Simulation summary

Crystal & Symmetry & System & Theory & Remark & Result \\
\hline
MnCrF5 & C2/c & - & PBEsol+DMFT & - & largest lasting moment of a d shell in the paramagnet 4.917 μB; largest instantaneous moment of a d shell 4.925 μB \\
K₃MoTe₄ & I-43m, #217 & - & PBEsol+DMFT & - & largest lasting moment of a d shell in the paramagnet 0.903 μB; largest instantaneous moment of a d shell 1.972 μB; mass enhancement of the quasiparticles 1.608 \\
Co₄Pd₃Ni₃ & P3m1, #156 & - & PBEsol+DMFT & - & largest lasting moment of a d shell in the paramagnet 1.448 μB; largest instantaneous moment of a d shell 1.836 μB; mass enhancement of the quasiparticles 2.967 \\
MnPt7 & I4/mmm & +0.75% uniaxial strain along [001] & PBEsol+DMFT & - & largest lasting moment of a d shell in the paramagnet 4.160 μB; largest instantaneous moment of a d shell 4.240 μB \\
YLuTi₂O₆ & P-3m1, #164 & - & PBEsol+DMFT & - & largest lasting moment of a d shell in the paramagnet 0.577 μB; largest instantaneous moment of a d shell 1.358 μB; mass enhancement of the quasiparticles 2.062 \\
Ni₂Mo₃O₈ & P6₃mc, #186 & (0001) biaxial strain, ε_∥ = +2%, ε_⊥ = 0 & PBEsol+DMFT & doubtful: a label or description may not fit the structure that was computed & largest lasting moment of a d shell in the paramagnet 1.886 μB; largest instantaneous moment of a d shell 1.930 μB \\
B20 MnSi & P2₁3, #198 & at 15 GPa & PBEsol+DMFT & - & largest lasting moment of a d shell in the paramagnet 0.514 μB; largest instantaneous moment of a d shell 1.876 μB; mass enhancement of the quasiparticles 1.644 \\
Ta2Ni12AlGa & I4/mmm & - & PBEsol+DMFT & - & largest lasting moment of a d shell in the paramagnet 0.050 μB; largest instantaneous moment of a d shell 1.029 μB; mass enhancement of the quasiparticles 1.240 \\
gamma-MoC & P-6m2, #187 & - & PBEsol+DMFT & - & largest lasting moment of a d shell in the paramagnet 0.000 μB; largest instantaneous moment of a d shell 1.703 μB; mass enhancement of the quasiparticles 1.061 \\
CoPt₁₂Rh₃ & P4/mmm, #123 & - & PBEsol+DMFT & - & largest lasting moment of a d shell in the paramagnet 1.735 μB; largest instantaneous moment of a d shell 1.968 μB \\
VAu₃ & I4/mmm, #139 & - & PBEsol+DMFT & not the ground state & largest lasting moment of a d shell in the paramagnet 3.042 μB; largest instantaneous moment of a d shell 3.278 μB \\
Mn₃Cr₅Fe₃Si₅ & R3m, #160 & - & PBEsol+DMFT & - & largest lasting moment of a d shell in the paramagnet 2.651 μB; largest instantaneous moment of a d shell 3.022 μB \\
Co₂Ge & Pnma, #62 & -0.8% uniaxial strain parallel to [010] & PBEsol+DMFT & - & largest lasting moment of a d shell in the paramagnet 0.332 μB; largest instantaneous moment of a d shell 1.432 μB; mass enhancement of the quasiparticles 1.634 \\
La₂YMn₄Sn₄ & Immm, #71 & at 4 GPa & PBEsol+DMFT & not the ground state & largest lasting moment of a d shell in the paramagnet 3.597 μB; largest instantaneous moment of a d shell 3.722 μB \\
La₅Nb₂O₁₂ & C2/m, #12 & +1.5% uniaxial strain parallel to [100] & PBEsol+DMFT & - & largest lasting moment of a d shell in the paramagnet 0.199 μB; largest instantaneous moment of a d shell 1.413 μB; mass enhancement of the quasiparticles 1.317 \\
Sc₃FeGa₃Ge₂ & P-62m, #189 & - & PBEsol+DMFT & - & largest lasting moment of a d shell in the paramagnet 0.361 μB; largest instantaneous moment of a d shell 1.757 μB; mass enhancement of the quasiparticles 1.171 \\
NaMnAs & P4/nmm, #129 & - & PBEsol+DMFT & not the ground state & largest lasting moment of a d shell in the paramagnet 2.741 μB; largest instantaneous moment of a d shell 3.119 μB \\
FePtPdNi & I-4m2, #119 & - & PBEsol+DMFT & - & largest lasting moment of a d shell in the paramagnet 2.787 μB; largest instantaneous moment of a d shell 2.949 μB \\
Sc₂ZrPd & P4/mmm, #123 & -1% biaxial strain parallel to (001) & PBEsol+DMFT & - & largest lasting moment of a d shell in the paramagnet 0.021 μB; largest instantaneous moment of a d shell 0.739 μB; mass enhancement of the quasiparticles 1.001 \\
V₄CrMn & P4/mmm, #123 & (100) biaxial strain, ε_∥ = +2.4%, ε_⊥ = 0 & PBEsol+DMFT & - & largest lasting moment of a d shell in the paramagnet 0.239 μB; largest instantaneous moment of a d shell 1.964 μB; mass enhancement of the quasiparticles 1.282 \\
Cu₂CoSn & F-43m, #216 & lattice fixed to that of Au₂CoSn & PBEsol+DMFT & - & largest lasting moment of a d shell in the paramagnet 1.608 μB; largest instantaneous moment of a d shell 1.840 μB; mass enhancement of the quasiparticles 6.343 \\
Fe₃NiN₄ & P-43m, #215 & - & PBEsol+DMFT & - & largest lasting moment of a d shell in the paramagnet 0.291 μB; largest instantaneous moment of a d shell 1.899 μB; mass enhancement of the quasiparticles 1.446 \\
PtPdAgIn & Pmmm, #47 & - & PBEsol+DMFT & - & largest lasting moment of a d shell in the paramagnet 0.013 μB; largest instantaneous moment of a d shell 0.666 μB; mass enhancement of the quasiparticles 1.007 \\
Au5Pd & P4/mmm & - & PBEsol+DMFT & - & largest lasting moment of a d shell in the paramagnet 0.009 μB; largest instantaneous moment of a d shell 0.604 μB; mass enhancement of the quasiparticles 1.008 \\
AgRh₇ & R-3m, #166 & - & PBEsol+DMFT & - & largest lasting moment of a d shell in the paramagnet 0.168 μB; largest instantaneous moment of a d shell 1.327 μB; mass enhancement of the quasiparticles 1.239 \\
Zr₂NbB₄ & Immm, #71 & - & PBEsol+DMFT & - & largest lasting moment of a d shell in the paramagnet 0.025 μB; largest instantaneous moment of a d shell 1.669 μB; mass enhancement of the quasiparticles 1.012 \\
Ti₃Te₄ & C2/m, #12 & at 4.5 GPa & PBEsol+DMFT & - & largest lasting moment of a d shell in the paramagnet 0.424 μB; largest instantaneous moment of a d shell 1.676 μB; mass enhancement of the quasiparticles 1.348 \\
CuCN₂ & R-3m, #166 & -4.5% uniaxial strain parallel to [0001] & PBEsol+DMFT & - & largest lasting moment of a d shell in the paramagnet 0.038 μB; largest instantaneous moment of a d shell 0.529 μB; mass enhancement of the quasiparticles 1.036 \\
SrNbNO₂ & Ima2, #46 & - & PBEsol+DMFT & - & largest lasting moment of a d shell in the paramagnet 0.052 μB; largest instantaneous moment of a d shell 1.469 μB \\
Al2Ni & I41/amd & - & PBEsol+DMFT & - & largest lasting moment of a d shell in the paramagnet 0.035 μB; largest instantaneous moment of a d shell 0.934 μB; mass enhancement of the quasiparticles 1.081 \\
PdAgCuS₄ & Imma, #74 & at 3 GPa & PBEsol+DMFT & - & largest lasting moment of a d shell in the paramagnet 0.044 μB; largest instantaneous moment of a d shell 0.995 μB; mass enhancement of the quasiparticles 1.022 \\
MoCo₄Pt & F-43m, #216 & - & PBEsol+DMFT & - & largest lasting moment of a d shell in the paramagnet 0.483 μB; largest instantaneous moment of a d shell 1.796 μB; mass enhancement of the quasiparticles 1.667 \\